Simulation summary

r²SCAN predicts that a monoclinic ScTi4N6(131) slab (C2/m, No. 12) has a workfunction of 3.50 eV.